Calculated properties

clean AlAs(110), band of the Al-As stretch of AsH bonded to Al and C (mixed with the motion of the slab's own bonds; one mode per cell) at the reacting site after the step AsH2C(CH3)3(g) → AsHC(CH3)3* + H* (at two bonded surface atoms (bare Al and bare As)), 1.4 nm² surface cell by GGA-PBEsol (remark: the product may have lower forms) -> harmonic vibrational wavenumber ν̃ 351 cm-1